compound, case, theory, remark, "stable defect charge at EF − EV = 0, with EV that of a-InGaZn4O7 [e]", stable defect charge for the Fermi level at the bottom of the conduction band of amorphous InGaZn4O7 [e]
N on O's site with added H near the interface of amorphous HfO2 on amorphous InGaZn4O7, 6.7 Å into the amorphous InGaZn4O7 from interface 1, TASK, one site in one model; shallow levels aren't counted; the passivant doesn't stay bonded at the defect; includes a wider rearrangement of the stack; its depth differs with its charge, 4, 0.00